Computed values

formula & space group & functional & volume [Å3/atom] \\
\hline
ZrTiS4 & P-4m2 & SevenNet-l3i5 (machine-learned potential) & 20.3 \\